compound, symmetry, case, theory, remark, result
orthorhombic VPbO3Cl, #62, "(0 0 1) facet, outermost layer O, subsurface PbO2", r²SCAN+rVV10, -, outer atoms move out from slab middle (O) 0.04 Å
orthorhombic HfO2 (hafnium oxide), #29, Mg substituting for Hf complexed with H in an interstitial position, HSE, -, binding energy (positive if they attract) (Mg_Hf(-2) + H_i(+1) → Mg_Hf–H_i(-1)) 0.87 eV; binding energy (positive if they attract) (Mg_Hf(-2) + H_i(-1) → Mg_Hf–H_i(-3)) -0.06 eV
Heusler GaFeNi2, -, "(1 0 0) facet, outermost layer 2 Ni, subsurface FeGa", r²SCAN, -, work function 4.60 eV
Cu2Te2O5Cl2, P-4, "(110) surface, ending in O over Cl", r²SCAN, -, tensile surface stress averaged over directions 0.4 N/m
Ca4NiO6, R-3c, N on O's site, r²SCAN with HSE06 band edges, -, transition level above valence band (+1/0) 1.20 eV; transition level below conduction band (+1/0) 1.84 eV; transition level above valence band (0/-1) 2.43 eV; transition level below conduction band (0/-1) 0.61 eV
α-molybdenum disilicide, #139, "neutral vacancy on the Mo sublattice, in the molybdenum-rich limit", r²SCAN, -, unrelaxed formation energy 4.10 eV; change of net moment 0.0 μB
Al2Ge2O7, C2/c, "Ge vacancy, in the growth that favours it most", r²SCAN with HSE06 band edges, further charges may be stable, formation energy with Fermi level at valence band top (charge +2) 3.45 eV; formation energy with Fermi level at valence band top (charge +1) 5.01 eV; formation energy with Fermi level at valence band top (charge 0) 7.37 eV; formation energy with Fermi level at valence band top (charge -1) 10.15 eV; formation energy with Fermi level at valence band top (charge -2) 12.87 eV; formation energy with Fermi level at valence band top (charge -3) 17.21 eV
orthorhombic Mn3Sn2 intermetallic, #62, "(1 0 0) facet, outermost layer 2 Mn, subsurface MnSn", r²SCAN, -, work function 4.05 eV